DFT results

When the rubidium scandium sulfide Rb3ScS3 (C2/m, #12) is calculated with r²SCAN+rVV10, the electron band mass is 2.00 m0.

We ran r²SCAN on AgMnCr4Se8 (F-43m) and found that its C11 is 96.2 GPa, its C12 is 61.2 GPa and its C44 is 24.1 GPa.

We ran r²SCAN on YPTe (Pnma, #62) and found that its closest P–P contact distance is 2.28 Å, its Y–P nearest-neighbor distance is 2.85 Å and its Y–Te nearest-neighbor distance is 3.02 Å.

We ran r²SCAN on intermetallic Ti6ZnAl (P4/mmm, #123) and found that its bulk modulus is 108 GPa.